rev-vdW-DF2 on r²SCAN+rVV10 geometries run on low-density a-SiO2, one He atom, at one cell's limiting aperture, a ring window of 8 Si and 8 O atoms, centered 2.31 Å from the closest atom of the undeformed glass, nearest contact He–O 2.44 Å (remark: not checked against measurements; the glass is a bond-switching model) finished: barrier to permeation (highest point of the easiest path through the glass, relative to the free gas) = 0.15 eV, barrier to diffusion (highest point of the easiest path through the glass, relative to the lowest site) = 0.19 eV
r²SCAN on r²SCAN+rVV10 geometries run on hydrogenated amorphous silicon carbonitride (SiCN:H) with 39% H (modelled as Si36N22C28H54), one NO molecule, at one cell's bottleneck, in a ring of 13 Si, 10 C and 3 N atoms, centred 1.89 Å from the nearest atom of the undisturbed glass, closest contact N to H 2.14 Å (remark: not checked against measurements; the glass is a bond-switching model; the search can miss sites where the gas takes an electron or reacts) finished: barrier to permeation (highest point of the easiest path through the glass, relative to the free gas) = 0.48 eV, barrier to diffusion (highest point of the easiest path through the glass, relative to the lowest site) = 0.61 eV
PBE0-D3(BJ) on r²SCAN+rVV10 geometries run on amorphous-phase Si4O5N2, one H2O molecule, one amorphous cell, at its Si6N1O5 ring bottleneck, nearest atom 1.91 Å from the center in the gas-free matrix, minimum penetrant–matrix distance H–O 1.88 Å (remark: not checked against measurements; a learned potential made the glass; for the intact gas, which may also react with the glass) finished: barrier to permeation (highest point of the easiest path through the glass, relative to the free gas) = 0.78 eV, barrier to diffusion (highest point of the easiest path through the glass, relative to the lowest site) = 1.36 eV
rev-vdW-DF2 on r²SCAN+rVV10 geometries run on amorphous-phase AlN, one Kr atom, at the migration bottleneck of one model cell, inside a ring containing 6 Al and 6 N, centre 1.61 Å from the nearest atom of the guest-free glass, minimum guest–host distance 2.47 Å (Kr–Al) (remark: not checked against measurements; a learned potential made the glass; bonds of the glass change; a lower path may be missing) finished: barrier to permeation (highest point of the easiest path through the glass, relative to the free gas) = 9.20 eV, barrier to diffusion (highest point of the easiest path through the glass, relative to the lowest site) = 6.09 eV
PBE0-D3(BJ) on r²SCAN+rVV10 geometries run on amorphous-phase HfSiO4, one H2O molecule, at one cell's limiting aperture, a ring window of 7 Si and 7 O atoms, centered 2.25 Å from the closest atom of the undeformed glass, nearest contact H–O 2.01 Å (remark: not checked against measurements; a learned potential made the glass; for the intact gas, which may also react with the glass; one of the path's saddles is unconfirmed, so the barrier may be too low; a lower path may be missing) finished: barrier to permeation (highest point of the easiest path through the glass, relative to the free gas) = 0.09 eV, barrier to diffusion (highest point of the easiest path through the glass, relative to the lowest site) = 1.40 eV
rev-vdW-DF2 on r²SCAN+rVV10 geometries run on organosilicate glass (SiCOH) with CH3/Si = 2/3 (Si27C18O45H54 model), one Ar atom (remark: not checked against measurements; the glass is a bond-switching model; in some cells what the saddle joins is unconfirmed, or the top is approximate, as no saddle converged) finished: barrier to permeation (highest point of the easiest path through the glass, relative to the free gas, median over 5 cells) = 0.26 eV, barrier to diffusion (highest point of the easiest path through the glass, relative to the lowest site, median over 5 cells) = 0.45 eV
rev-vdW-DF2 on r²SCAN+rVV10 geometries run on methylated silica glass (SiCOH) with three Si atoms per methyl group (simulation cell Si30C10O55H30), one CO2 molecule, passing through one cell's bottleneck ring (11 Si, 11 O), centered 1.64 Å from the nearest glass atom before insertion, nearest contact O···H = 2.38 Å (remark: not checked against measurements; the glass is a bond-switching model) finished: barrier to permeation (highest point of the easiest path through the glass, relative to the free gas) = 0.38 eV, barrier to diffusion (highest point of the easiest path through the glass, relative to the lowest site) = 0.73 eV
rev-vdW-DF2 on r²SCAN+rVV10 geometries run on a-Si:H with 10 at.% H (H12Si108 model), one Ar atom (remark: not checked against measurements; a learned potential made the glass) finished: barrier to permeation (highest point of the easiest path through the glass, relative to the free gas, median over 5 cells) = 3.82 eV, barrier to diffusion (highest point of the easiest path through the glass, relative to the lowest site, median over 5 cells) = 4.04 eV
rev-vdW-DF2 on r²SCAN+rVV10 geometries run on organosilicate glass (SiCOH) with 25% of the bridging O atoms replaced by CH2 (Si32C16O48H32 supercell), one He atom, bottleneck geometry for a single cell: centre to nearest atom of the empty glass 1.88 Å, shortest guest–glass separation He···H 2.03 Å (remark: not checked against measurements; the glass is a bond-switching model) finished: barrier to permeation (highest point of the easiest path through the glass, relative to the free gas) = 0.08 eV, barrier to diffusion (highest point of the easiest path through the glass, relative to the lowest site) = 0.11 eV
r²SCAN on r²SCAN+rVV10 geometries run on amorphous SiOCN with 11% H (modelled as Si40O40N18C10H14), one Ar atom, at one cell's bottleneck, in a ring of 9 Si, 6 N and 3 O atoms, centred 1.59 Å from the nearest atom of the undisturbed glass, closest contact Ar to H 2.31 Å (remark: not checked against measurements; the glass is a bond-switching model) finished: barrier to permeation (highest point of the easiest path through the glass, relative to the free gas) = 1.26 eV, barrier to diffusion (highest point of the easiest path through the glass, relative to the lowest site) = 1.35 eV
r²SCAN on r²SCAN+rVV10 geometries run on Si28B24N54C8H10 model of amorphous SiBCN with 8 at.% hydrogen, one He atom, one cell's bottleneck, ring composition 3 Si, 4 B, 1 C, 6 N, center 1.46 Å from the nearest unperturbed host atom, shortest guest–host distance 1.74 Å (He–H) (remark: not checked against measurements; the glass is a bond-switching model) finished: barrier to permeation (highest point of the easiest path through the glass, relative to the free gas) = 0.50 eV, barrier to diffusion (highest point of the easiest path through the glass, relative to the lowest site) = 0.50 eV
PBE0-D3(BJ) on r²SCAN+rVV10 geometries run on hydrogenated a-C containing 36 atom % H (C96H54 supercell), one triplet O2 molecule, bottleneck of one simulation box, all-C ring of size 17, nearest atom of the unperturbed glass 1.63 Å from the center, minimum guest–host separation r(O···H) = 1.96 Å (remark: not checked against measurements; the glass is a bond-switching model; the search can miss sites where the gas takes an electron or reacts; a lower path may be missing) finished: barrier to permeation (highest point of the easiest path through the glass, relative to the free gas) = 1.68 eV, barrier to diffusion (highest point of the easiest path through the glass, relative to the lowest site) = 1.75 eV